Computed values

HfO2 (amorphous), one Ne atom, at one cell's limiting aperture, a ring window of 5 Hf and 5 O atoms, centered 0.82 Å from the closest atom of the undeformed glass, nearest contact Ne–O 2.18 Å; r2SCAN on r2SCAN+rVV10 geometries (remark: not checked against measurements; a learned potential made the glass; bonds of the glass change); gas permeation barrier, taken as the maximum insertion energy along the easiest path through the glass with respect to the free gas 2.18 eV; activation energy for diffusion, from the most stable site to the top of the easiest path through the glass 1.71 eV
Si40O40N18C10H14 model of amorphous SiOCN with 11 at.% hydrogen, one H2 molecule, at one cell's bottleneck, in a ring of 8 Si, 1 C, 2 N and 5 O atoms, centred 2.15 Å from the nearest atom of the undisturbed glass, closest contact H to H 2.09 Å; rev-vdW-DF2 on r2SCAN+rVV10 geometries (remark: not checked against measurements; the glass is a bond-switching model; the top is approximate, as no saddle converged); gas permeation barrier, taken as the maximum insertion energy along the easiest path through the glass with respect to the free gas 0.08 eV; activation energy for diffusion, from the most stable site to the top of the easiest path through the glass 0.23 eV
hydrogenated amorphous SiC with 42 atomic percent hydrogen (simulated as Si40C44H60), one triplet O2 molecule, at the migration bottleneck of one glass model, centred 1.46 Å from the nearest atom before gas insertion, tightest contact 2.11 Å from guest O to host H; r2SCAN on r2SCAN+rVV10 geometries (remark: not checked against measurements; the glass is a bond-switching model; the search can miss sites where the gas takes an electron or reacts; the gas is partly an ion, which semilocal DFT favours; another electronic state may be lower); gas permeation barrier, taken as the maximum insertion energy along the easiest path through the glass with respect to the free gas 1.79 eV; activation energy for diffusion, from the most stable site to the top of the easiest path through the glass 1.43 eV
densified amorphous SiO2, one HCl molecule; rev-vdW-DF2 on r2SCAN+rVV10 geometries (remark: not checked against measurements; the glass is a bond-switching model; for the intact gas, which may also react with the glass; in some cells the top is approximate, as no saddle converged); activation energy for permeation, from the gas phase to the top of the easiest path through the glass (median of 5 cells) 2.31 eV; median diffusion barrier over 5 cells (highest point on the lowest-barrier path through the glass, relative to the lowest-energy site) 2.34 eV
Si27C18O45H54 model of porous organosilicate glass (SiCOH) with two methyls for every three silicon atoms, one HCl molecule, at the bottleneck in one periodic cell, closest contact 2.12 Å between H of the gas and H of the glass, opening centred 3.18 Å from the nearest atom of the undisturbed structure; r2SCAN+rVV10 (remark: not checked against measurements; the glass is a bond-switching model; the top is approximate, as no saddle converged); gas permeation barrier, taken as the maximum insertion energy along the easiest path through the glass with respect to the free gas -0.20 eV; activation energy for diffusion, from the most stable site to the top of the easiest path through the glass 0.24 eV; ΔZPE (permeation barrier) 0.03 eV
glassy phosphosilicate network of composition Si32P4O74 with 0.125 P atoms per Si, one Ar atom, diffusion bottleneck of a single cell, in an Si9P1O10 ring, centered 2.23 Å from the closest atom of the guest-free glass, closest contact d(Ar–O) = 2.70 Å; rev-vdW-DF2 on r2SCAN+rVV10 geometries (remark: not checked against measurements; the glass is a bond-switching model); gas permeation barrier, taken as the maximum insertion energy along the easiest path through the glass with respect to the free gas 1.20 eV; activation energy for diffusion, from the most stable site to the top of the easiest path through the glass 1.20 eV
fluorosilicate glass (SiOF) with 7% F (modelled as Si36F8O68), one He atom, at one cell's bottleneck, in a ring of 9 Si and 9 O atoms, centred 1.73 Å from the nearest atom of the undisturbed glass, closest contact He to F 2.23 Å; r2SCAN+rVV10 (remark: not checked against measurements; the glass is a bond-switching model); gas permeation barrier, taken as the maximum insertion energy along the easiest path through the glass with respect to the free gas 0.27 eV; activation energy for diffusion, from the most stable site to the top of the easiest path through the glass 0.31 eV; ΔZPE (permeation barrier) 0.04 eV
BPSG dielectric containing three boron and two phosphorus atoms per 14 silicon atoms (represented by Si28B6P4O75), one NH3 molecule, one cell's bottleneck, 7 Si/1 B/1 P/9 O ring, center 2.09 Å from nearest pristine-glass atom, min. contact 2.24 Å (H–O); rev-vdW-DF2 on r2SCAN+rVV10 geometries (remark: not checked against measurements; the glass is a bond-switching model; a lower path may be missing); gas permeation barrier, taken as the maximum insertion energy along the easiest path through the glass with respect to the free gas 0.44 eV; activation energy for diffusion, from the most stable site to the top of the easiest path through the glass 1.47 eV
amorphous SiO2 (OH/Si = 1/6, modeled as Si36O75H6), one NH3 molecule, at one cell's limiting aperture, a ring window of 10 Si and 10 O atoms, centered 2.37 Å from the closest atom of the undeformed glass, nearest contact H–O 1.88 Å; rev-vdW-DF2 on r2SCAN+rVV10 geometries (remark: not checked against measurements; the glass is a bond-switching model; a lower path may be missing); gas permeation barrier, taken as the maximum insertion energy along the easiest path through the glass with respect to the free gas 0.35 eV; activation energy for diffusion, from the most stable site to the top of the easiest path through the glass 1.03 eV
Si4O5N2 (amorphous), one NH3 molecule; r2SCAN+rVV10 (remark: not checked against measurements; a learned potential made the glass; in some cells a lower path may be missing, or one of the path's saddles is unconfirmed, so the barrier may be too low); activation energy for permeation, from the gas phase to the top of the easiest path through the glass (median of 5 cells) 0.91 eV; permeation barrier including zero-point energy, from the gas phase to the top of the easiest path through the glass (median over 5 cells) 1.09 eV; median diffusion barrier over 5 cells (highest point on the lowest-barrier path through the glass, relative to the lowest-energy site) 2.09 eV; diffusion barrier height ΔE‡ + ΔZPE (highest point of the easiest path through the glass minus the lowest site, median of 5 cells) 2.11 eV
a-SiCN:H (21 at.% H, Si46N32C26H28), one N2 molecule; r2SCAN on r2SCAN+rVV10 geometries (remark: not checked against measurements; the glass is a bond-switching model; for the intact gas, which may also react with the glass; may be too low, as a cell with no path isn't counted; in some cells the gas only turns or shifts at the saddle, or the gas is partly an ion, which semilocal DFT favours, or the top is approximate, as no saddle converged); activation energy for permeation, from the gas phase to the top of the easiest path through the glass (median of 4 cells) 2.29 eV
low-k organosilicate glass (SiCOH) with a 1:3 CH3:Si ratio (Si30C10O55H30 supercell), one N2 molecule; r2SCAN+rVV10 (remark: not checked against measurements; the glass is a bond-switching model; in some cells what the saddle joins is unconfirmed, or the top is approximate, as no saddle converged, or the barrier is only a lower bound for its path); activation energy for permeation, from the gas phase to the top of the easiest path through the glass (median of 5 cells) 0.40 eV; permeation barrier including zero-point energy, from the gas phase to the top of the easiest path through the glass (median over 5 cells) 0.44 eV
Si2N2O (amorphous), one Ne atom, diffusion bottleneck of a single cell, in an Si6N5O1 ring, centered 1.92 Å from the closest atom of the guest-free glass, closest contact d(Ne–O) = 2.19 Å; PBE0-D3(BJ) on r2SCAN+rVV10 geometries (remark: not checked against measurements; a learned potential made the glass); gas permeation barrier, taken as the maximum insertion energy along the easiest path through the glass with respect to the free gas 1.44 eV; activation energy for diffusion, from the most stable site to the top of the easiest path through the glass 1.55 eV
amorphous hydrogenated silicon nitride (SiN:H) with 20 atomic percent hydrogen (simulation cell Si44N62H26), one He atom, diffusion bottleneck in one simulation cell, ring of 9 Si + 9 N, center 1.5 Å from the nearest unperturbed host atom, closest contact d(He–H) = 1.73 Å; rev-vdW-DF2 on r2SCAN+rVV10 geometries (remark: not checked against measurements; the glass is a bond-switching model); gas permeation barrier, taken as the maximum insertion energy along the easiest path through the glass with respect to the free gas 0.52 eV; activation energy for diffusion, from the most stable site to the top of the easiest path through the glass 0.50 eV
a-SiOC (9 at.% C, H-free, Si42C10O64 supercell), one CH4 molecule; PBE0-D3(BJ) on r2SCAN+rVV10 geometries (remark: not checked against measurements; the glass is a bond-switching model); activation energy for permeation, from the gas phase to the top of the easiest path through the glass (median of 5 cells) 1.08 eV; median diffusion barrier over 5 cells (highest point on the lowest-barrier path through the glass, relative to the lowest-energy site) 1.46 eV
OSG (SiCOH) with a Si-CH2-Si to Si-O-Si ratio of 1:3 (Si32C16O48H32 cell), one Ne atom, at one cell's limiting aperture, a ring window of 7 Si and 7 O atoms, centered 2.46 Å from the closest atom of the undeformed glass, nearest contact Ne–O 2.57 Å; r2SCAN on r2SCAN+rVV10 geometries (remark: not checked against measurements; the glass is a bond-switching model); gas permeation barrier, taken as the maximum insertion energy along the easiest path through the glass with respect to the free gas 0.17 eV; activation energy for diffusion, from the most stable site to the top of the easiest path through the glass 0.21 eV